PBE gives HfZrTi2S8 (space group P422) (remark: doubtful: it includes the strain energy of another functional's geometry) an E<sub>form</sub> of -1.23 eV atom⁻¹.
PBEsol predicts that Ba2Ag2PSb (space group P-6m2) has an E<sub>form</sub> of -0.76 eV atom⁻¹.
PBE predicts that hexagonal Na<sub>3</sub>As (space group P6<sub>3</sub>/mmc) has an E<sub>form</sub> of -0.42 eV atom⁻¹. Measurements on Na3As (P63/mmc) find a formation enthalpy of -205.02 kJ/mol, or -0.53122 eV/atom (single crystal, 298.15 K).
PET-OMat-S (machine-learned potential) gives FeZnB8 (space group C2/m) an E<sub>form</sub> of 0.26 eV atom⁻¹.